Task: estimate the hybrid DFT (HSE06) result for CsNd$_{2}$CuSe$_{3}$S (Cmcm).
Answer: calculated density 5.49 g/cm3 and energy above the lowest-energy combination of other phases 23 meV per atom

Task: estimate the r²SCAN+rVV10 result for aluminium monotelluride (AlTe) (C2/m).
Answer: calculated density 4.02 g/cm3, energy above the lowest-energy combination of other phases 48 meV per atom and cohesive energy per atom 3.52 eV/atom

Q: What does DFT (r2SCAN) give for TaNb2O3 (P4/mmm)?
A: The calculated density is 9.20 g/cm3, the energy above the lowest-energy combination of other phases is 5 meV per atom, the cohesive energy per atom is 7.09 eV/atom and the DOS at the Fermi level is 0.32 per eV per atom.

Q: What does DFT (r2SCAN) give for Ba$_{2}$Cu$_{2}$ThS$_{5}$ (barium copper thorium sulfide) (C2/m)?
A: The calculated density is 5.49 g/cm3, the energy above the lowest-energy combination of other phases is -48 meV per atom and the cohesive energy per atom is 5.07 eV/atom.

Task: estimate the DFT (r2SCAN) result for RbCdAs (P213).
Answer: calculated density 4.69 g/cm3 and cohesive energy per atom 2.05 eV/atom

Q: What does r²SCAN+U give for delafossite CuCoO2 (R-3m)?
A: The calculated density is 6.54 g/cm3 and the energy above the lowest-energy combination of other phases is -6 meV per atom.

Task: estimate the DFT (r2SCAN) result for Cu$_{3}$Sc$_{2}$InO$_{6}$ (copper scandium indium oxide) (P6$_{3}$/mcm).
Answer: calculated density 5.21 g/cm3, energy above the lowest-energy combination of other phases 35 meV per atom and cohesive energy per atom 5.42 eV/atom

Task: estimate the DFT (r2SCAN) result for TaNbC (tantalum niobium carbide) (Pnma).
Answer: calculated density 11.35 g/cm3, energy above the lowest-energy combination of other phases 10 meV per atom, cohesive energy per atom 7.98 eV/atom and DOS at the Fermi level 0.25 per eV per atom

Task: estimate the DFT (r2SCAN) result for Pt$_{5}$Hg$_{4}$Bi$_{4}$ intermetallic (R-3m).
Answer: calculated density 14.32 g/cm3, energy above the lowest-energy combination of other phases 82 meV per atom, cohesive energy per atom 3.18 eV/atom and DOS at the Fermi level 0.44 per eV per atom

Q: What does DFT (r2SCAN) give for MgZn2-type Mo$_{2}$Ni$_{3}$Si?
A: The calculated density is 9.11 g/cm3, the energy above the lowest-energy combination of other phases is 7 meV per atom, the cohesive energy per atom is 5.33 eV/atom and the DOS at the Fermi level is 0.72 per eV per atom.

Task: estimate the r²SCAN+rVV10 result for MnPd$_{15}$Se$_{32}$ (manganese palladium selenide) (P1).
Answer: calculated density 6.66 g/cm3, energy above the lowest-energy combination of other phases 26 meV per atom, cohesive energy per atom 3.58 eV/atom and DOS at the Fermi level 0.07 per eV per atom

Task: estimate the DFT (r2SCAN) result for W$_{3}$Ge (tungsten germanide) (Cmcm).
Answer: calculated density 15.57 g/cm3, energy above the lowest-energy combination of other phases 189 meV per atom, cohesive energy per atom 6.76 eV/atom and DOS at the Fermi level 0.31 per eV per atom

Task: estimate the r²SCAN+U result for Zn$_{15}$Ni$_{13}$Co$_{2}$O$_{30}$(OH)$_{2}$ (Cm).
Answer: calculated density 6.54 g/cm3 and energy above the lowest-energy combination of other phases 92 meV per atom

Task: estimate the r²SCAN+rVV10 result for Sc$_{2}$ZrC$_{2}$ (scandium zirconium carbide) (R-3m).
Answer: calculated density 4.20 g/cm3, cohesive energy per atom 6.71 eV/atom and DOS at the Fermi level 0.417 per eV per atom

Q: What does DFT (r2SCAN) give for Ba2IrO5 (Pnma)?
A: The calculated density is 7.53 g/cm3, the energy above the lowest-energy combination of other phases is -19 meV per atom and the cohesive energy per atom is 5.24 eV/atom.

Task: estimate the DFT (r2SCAN) result for Ga$_{3}$Zr$_{8}$Si$_{5}$Te$_{8}$ (P-4m2).
Answer: calculated density 6.23 g/cm3, energy above the lowest-energy combination of other phases 47 meV per atom, cohesive energy per atom 4.82 eV/atom and DOS at the Fermi level 0.31 per eV per atom